DFT results

Q: What does PBEsol give for W2IrPt (P4/mmm, tetragonal) (remark: doubtful)?
A: The D(E) averaged from about 0.2 eV below to about 0.2 eV above EF is 0.511 states/eV per atom, the average vF is 5.317 10⁵ m/s and the intraband plasma energy for polarisation parallel to the c axis is 4.769 eV.

Task: estimate the HSE06 result for Lu2Rh2Sb (Immm, orthorhombic) (same cell size and shape as La2Rh2Sb).
Answer: D(E) averaged from about 0.2 eV below to about 0.2 eV above EF 0.322 states/eV per atom

Q: What does LDA give for LuHBrI (P63mc, hexagonal)?
A: The minimum optical phonon frequency ω_min at the Γ point (imaginary modes negative) is 14.72 1/cm.

Task: estimate the PBEsol+U result for RbLiTiF6 (P312).
Answer: atomic volume 16.0 Å3/atom

Task: estimate the PET-MAD-S 1.6 (machine-learned potential) result for FrKI2 (R-3m) (+3% biaxial strain in the (0001) plane).
Answer: atomic volume 55.0 Å3/atom

Q: What does DSH+SOC give for SnCdHgZnS4 (Pm, monoclinic)?
A: The calculated smallest direct gap is 2.929 eV.

Q: What does r²SCAN+SOC give for ZnGeSb (P-3m1, trigonal)?
A: The E_f is 0.07 eV/atom.

Q: What does PBEsol give for stannite Cu2CdSiTe4 (I-42m) (-3% uniaxial strain along [100], other dimensions held)?
A: The minimum optical phonon frequency ω_min at the Γ point (imaginary modes negative) is 36.77 1/cm.

Task: estimate the rev-vdW-DF2 result for VWAuPt (Pmmm, orthorhombic) (same cell size and shape as VWRhPt).
Answer: D(E) averaged from about 0.2 eV below to about 0.2 eV above EF 0.979 states/eV per atom and average vF 3.280 10⁵ m/s

Task: estimate the rVV10 result for Nb2TiSnS8 (P-1) (+3% uniaxial strain along [001]).
Answer: D(E) averaged from about 0.4 eV below to about 0.4 eV above EF 0.419 states/eV per atom, energy relative to the unstrained structure 6.220 meV atom⁻¹ and σ (uniaxial, tension positive) 3.108 GPa

Task: estimate the v2-sregTM result for Mo2Ag2Cu (I4mm, tetragonal) (8 GPa).
Answer: D(E) averaged from about 0.2 eV below to about 0.2 eV above EF 0.654 states/eV per atom

Task: estimate the HSE06 result for Ba2Y2LiAg3 (I4mm, tetragonal).
Answer: bulk modulus B0 30 GPa